First-principles data

Within r2SCAN, Ag3Ti3S8 [R-3m, #166] is found to have an absorptive part of the interband relative permittivity at 0.5 eV of 15, an absorptive part of the interband relative permittivity at 0.75 eV of 9.2, an absorptive part of the interband relative permittivity at 1 eV of 11, an absorptive part of the interband relative permittivity at 1.25 eV of 13, an absorptive part of the interband relative permittivity at 1.5 eV of 13 and an absorptive part of the interband relative permittivity at 2 eV of 9.4.